amorphous-phase Ga₂O₃, O atom (bonded to 4 Ga; 2.84 Å from the defect) at interstitial H (charge +1; as a hydroxyl; nearest metals Ga at 2.5 Å, Ga at 2.5 Å, Ga at 2.7 Å, Ga at 2.9 Å and Ga at 3.1 Å) by LAK on r2SCAN geometries (remark: such values missed their lab check; a learned potential made the glass) -> quadrupole coupling C_Q of ¹⁷O -1.19 MHz
indium zinc oxide (amorphous, 1 In per 2 Zn), Zn atom (bonded to 4 O; 3.10 Å from the defect) at interstitial H (charge -1; as a hydroxyl; nearest metals Zn at 2.5 Å, In at 2.8 Å, Zn at 2.9 Å, Zn at 3.1 Å and In at 3.1 Å) by LAK on r2SCAN geometries (remark: such values missed their lab check; a learned potential made the glass; it may ionize in a larger cell; metals trap two of the electrons, and in HSE06 such forms are almost never as stable as charge +1) -> quadrupole coupling C_Q of ⁶⁷Zn -16.3 MHz
Ga at the Σ9 (221)[1-10] symmetric tilt grain boundary in fcc Cu, one solute atom per 0.77 nm² by RPBE (remark: only its sign in r2SCAN was checked against measurements) -> Rice-Wang change in the work of separation per solute atom (negative if embrittling) (solute at its most stable site on either fracture surface) -0.27 eV
Si-doped polar orthorhombic Hf₀.₂₅Zr₀.₇₅O₂ (Pca2₁) with Si on 3.12% of cation sites, all stresses relaxed to zero, one SQS model Zr₂₄Hf₇SiO₆₄, homogeneous (not domain-wall) switching with polar and spacer layers swapped by GGA-PBEsol (remark: the same calculation in r2SCAN+rVV10 missed its lab check; another path to the same state is lower; real films switch at far lower fields) -> intrinsic coercive field from the path's steepest slope (forward) 13.5 MV/cm, intrinsic coercive field from the path's steepest slope (backward) 13.4 MV/cm